{"compound": "BiSbTe₃", "system": "two-dimensional crystal", "method": "LDA (VWN)", "calculated bandgap energy [eV]": 0.76}
{"compound": "Pt₃Se₄Te₂", "system": "two-dimensional crystal, 180°-twisted bilayer, Se-on-Te stacking", "method": "optB88-vdW", "calculated bandgap energy [eV]": 0.00}
{"compound": "triclinic MgZnSi₂S₆", "space_group": "No. 1", "system": "1/1 SL", "method": "HSE06@PBE", "calculated bandgap energy [eV]": 3.65}
{"compound": "stannic sulfide", "system": "two-dimensional crystal, parallel bilayer, S-on-S stacking", "method": "DFT-HSE06", "calculated bandgap energy [eV]": 2.33}
{"compound": "hexagonal Mn₂SbAs", "space_group": "No. 187", "system": "1/1 SL", "method": "DFT-r2SCAN", "calculated bandgap energy [eV]": 0.00}
{"compound": "orthorhombic Ti₂HfSiS₈", "space_group": "No. 47", "system": "1/1 SL", "method": "LAK", "calculated bandgap energy [eV]": 0.00}
{"compound": "CoNiSi2Ge2", "space_group": "R3m", "system": "2 + 2 superlattice", "method": "DFT-PBEsol", "calculated bandgap energy [eV]": 0.00}
{"compound": "tetragonal barium zirconium lead oxide (Ba₂ZrPbO₆)", "space_group": "No. 123", "system": "1/1 SL", "method": "DFT-r2SCAN", "calculated bandgap energy [eV]": 0.67}